DFT results

| Formula | Space group | System | Theory | Remark | Result |
|---|---|---|---|---|---|
| 4H-CSi | - | Au at the Si position, substitutional site 2b, coordination number 4 with C ligands, mean bond length at the site 1.89 Å | DD-RSH-CAM | a charge may not be stable | highest stable charge 2 e |
| ordered Hf0.5Zr0.5O2 | P2_1, no. 4 | B at the O position, ordered alloy, 2a site coordinated by 2 Zr, 1 Hf and 1 O at an average distance of 2.21 Å | DD-RSH-CAM | a further charge may be stable | highest stable charge 3 e; lowest stable charge -3 e |
| 1T-HfS2 | - | Y at the Hf position | HSE06 | not checked against measurements | highest stable charge 0.00 e; lowest stable charge -1 e |
| C | Fd-3m | Ba on C's site | DD-RSH-CAM | - | highest stable charge 2 e; lowest stable charge -2 e |
| As2Se3 | C2/m, no. 12 | W at the As position, Wyckoff position 4i, 6-fold coordinated by Se, average bond length 2.68 Å | r²SCAN+rVV10 with HSE06 band edges | a further charge may be stable; this method missed its lab check | highest stable charge 3 e |
| α-quartz GeO2 | P3121 | Sn on Ge's site | r²SCAN with HSE06 band edges | - | highest stable charge 1 e; lowest stable charge 0.00 e |
| ordered Ge0.25Si0.75 | P-4m2, no. 115 | Bi at the Si position, chemically ordered alloy, 2g lattice site, coordination shell of 2 Si and 2 Ge with mean radius 2.38 Å | r²SCAN with HSE06 band edges | a further charge may be stable; this method missed its lab check | highest stable charge 1 e; lowest stable charge 0.00 e |
| ferroelectric LiNbO3 | R3c, no. 161 | H at an interstitial site | HSE06 | a lower state may be missing; not checked against measurements | highest stable charge 1 e |